Computed values

compound, system, theory, stress along the loading direction at 0% strain [GPa], stress along the loading direction at 3% strain [GPa], stress along the loading direction at 6% strain [GPa], stress along the loading direction at 9% strain [GPa], stress along the loading direction at 12% strain [GPa], stress along the loading direction at 15% strain [GPa]
perfect-lattice fcc Cu, "uniaxial tensile strain perpendicular to (320) at 0 K, no Poisson contraction or shear, minimal cell precluding slip, positive in tension", PBEsol, 0.0, 6.4, 11.3, 15.1, 17.6, 19.3